{"compound": "Bi2PbCd", "space_group": "I-42d, tetragonal", "method": "r2SCAN", "lowest optical phonon at the zone centre (negative if imaginary) [cm⁻¹]": 12.32}
{"compound": "Mo3N2", "space_group": "R-3c", "method": "r2SCAN", "volume [Å³ per atom]": 11.3}
{"compound": "AlV5", "space_group": "P4/mmm, tetragonal", "method": "HSE06", "remark": "doubtful: it includes the strain energy of another functional's geometry", "formation energy [eV per atom]": -0.16}
{"compound": "Nb3Ru", "space_group": "Immm", "method": "optB86b-vdW", "formation energy [eV per atom]": -0.20}
{"compound": "AuCa2Sb", "space_group": "P4/mmm, tetragonal", "method": "PET-OMat-S (machine-learned potential)", "bulk modulus [GPa]": 42}
{"compound": "BaSb2O6", "space_group": "P4/mmm, tetragonal", "system": "(001) in-plane biaxial strain of -1%", "method": "PET-OMAD-S (machine-learned potential)", "remark": "without LO-TO splitting", "highest zone-center phonon [cm⁻¹]": 868}
{"compound": "TiV2S4Se2", "space_group": "P-3m1", "method": "vdW-DF2", "volume [Å³ per atom]": 21.5}
{"compound": "γ-GeTe", "system": "(001)-plane biaxial strain: +3%, cell clamped out of plane", "method": "LDA", "calculated smallest direct gap [eV]": 0.706}
{"compound": "AlGa3SbAs3", "space_group": "Pmm2, orthorhombic", "method": "GFN1-xTB (tight binding)", "remark": "without LO-TO splitting", "highest zone-center phonon [cm⁻¹]": 352}
{"compound": "HfRb2I6", "space_group": "R-3, rhombohedral", "method": "GW (G0W0@PBEsol)", "calculated band gap [eV]": 3.87}
{"compound": "Cu2CdGeS2Se2", "space_group": "Fmm2", "system": "-3.6% biaxial strain in the (001) plane, other dimensions held", "method": "PBEsol", "lowest optical phonon at the zone centre (negative if imaginary) [cm⁻¹]": 32.12}
{"compound": "Ga2Ir2La", "space_group": "I4/mmm, tetragonal", "method": "MACE-MPA-0 (machine-learned potential)", "elastic constant C44 [GPa]": 46.50, "Poisson's ratio (Hill average)": 0.310, "longitudinal speed of sound in a polycrystal [km/s]": 3.830, "transverse speed of sound in a polycrystal [km/s]": 2.009, "elastic Debye temperature [K]": 249.6}